Simulation summary

We ran PBE on trigonal Sn4GeSiO8 (#156) and found that its formation enthalpy is -1.37 eV atom⁻¹.

We ran r²SCAN on tetragonal LaMnAu2 (#123) (remark: doubtful: it includes the strain energy of another functional's geometry) and found that its formation enthalpy is -0.55 eV atom⁻¹.

We ran MS2 on a 2D form of BiSbSe3 (remark: doubtful: it includes the strain energy of another functional's geometry) and found that its formation enthalpy is -0.29 eV atom⁻¹.

When tetragonal Cd3F2Br4 (#139) is calculated with LDA, the formation enthalpy is -1.32 eV atom⁻¹.

We ran PBE on RuCo (Cmmm) and found that its formation enthalpy is 0.38 eV atom⁻¹.

When rhombohedral Cs4ZrGeCl12 (#166) is calculated with PET-OMat-S (machine-learned potential), the formation enthalpy is -1.91 eV atom⁻¹.

We ran PBEsol on rhombohedral SiC (#166) and found that its formation enthalpy is 0.06 eV atom⁻¹. In the lab, SiC (phase not stated) shows a formation enthalpy of -66.2 kJ/mol (298 K).

We ran PW91 on trigonal LiNiO6I (#149) and found that its formation enthalpy is -0.64 eV atom⁻¹.

We ran PET-MAD-S 1.6 (machine-learned potential) on monoclinic SnGeBi2Te5 (#8) and found that its formation enthalpy is -0.18 eV atom⁻¹.

We ran PBE+U on monoclinic Rb2MgFe3F12 (#12) and found that its formation enthalpy is -2.97 eV atom⁻¹.

We ran PET-MAD-S 1.6 (machine-learned potential) on monoclinic Ga6AsSb5 (#8) and found that its formation enthalpy is -0.26 eV atom⁻¹.

When trigonal CdHgAsCl (#156) is calculated with LDA (remark: doubtful: it includes the strain energy of another functional's geometry), the formation enthalpy is -0.30 eV atom⁻¹.

When orthorhombic Ti2GaAl (#47) is calculated with PBE, the formation enthalpy is -0.43 eV atom⁻¹.

We ran PET-MAD-S 1.6 (machine-learned potential) on tetragonal GeHgSTe (#123) and found that its formation enthalpy is 0.00 eV atom⁻¹.

We ran WC on trigonal PbZn5Se3Te3 (#156) and found that its formation enthalpy is -0.35 eV atom⁻¹.

When tetragonal YSi2NbO8 (#119) is calculated with PBEsol (remark: doubtful: it includes the strain energy of another functional's geometry), the formation enthalpy is -2.95 eV atom⁻¹.

When CoFe (R-3m) is calculated with PET-OMat-S (machine-learned potential), the formation enthalpy is 0.06 eV atom⁻¹.

When HfTa2NbN4 (P-6m2) (P-6m2 order with 20% unlike pairs) is calculated with PBE, the formation enthalpy is -1.33 eV atom⁻¹.

When trigonal TaSn2Te6 (#164) is calculated with PBE+D3(BJ), the formation enthalpy is -0.13 eV atom⁻¹.

We ran PBE on trigonal Mn7Pt15Zn6 (#164) and found that its formation enthalpy is -0.28 eV atom⁻¹.

We ran SevenNet-0 (machine-learned potential) on rhombohedral CdHgSeTe (#160) and found that its formation enthalpy is -0.37 eV atom⁻¹.

When monoclinic Pd2Ni2GeSi3 (#6) is calculated with optB86b-vdW (remark: doubtful: it includes the strain energy of another functional's geometry), the formation enthalpy is -0.43 eV atom⁻¹.

When hexagonal HfNbN2 (#187) is calculated with SevenNet-0 (machine-learned potential), the formation enthalpy is -1.41 eV atom⁻¹.

We ran LDA on AgAuCuBi (P3m1) (remark: doubtful: it includes the strain energy of another functional's geometry) and found that its formation enthalpy is 0.29 eV atom⁻¹.

We ran AM05 on KLaTiO4 (P4/nmm) and found that its formation enthalpy is -3.08 eV atom⁻¹.

We ran PBEsol on monoclinic MoCrSb4 (#10) and found that its formation enthalpy is 0.14 eV atom⁻¹.

When trigonal Mn2AsBr (#156) is calculated with TPSS (remark: doubtful: it includes the strain energy of another functional's geometry), the formation enthalpy is -0.07 eV atom⁻¹.

When hexagonal VMn2 (#194) is calculated with SevenNet-l3i5 (machine-learned potential), the formation enthalpy is -0.19 eV atom⁻¹.

When InAl3N4 (P3m1) is calculated with SevenNet-l3i5 (machine-learned potential), the formation enthalpy is -0.98 eV atom⁻¹.

When orthorhombic Mo2Se3Te (#44) is calculated with PBE+D3(BJ), the formation enthalpy is -0.56 eV atom⁻¹.

When Mo2Nb2S7Se (P3m1) is calculated with optB88-vdW (remark: doubtful: it includes the strain energy of another functional's geometry), the formation enthalpy is -1.07 eV atom⁻¹.

When hexagonal Mg2HoCoCu8 (#194) is calculated with PBE, the formation enthalpy is -0.15 eV atom⁻¹.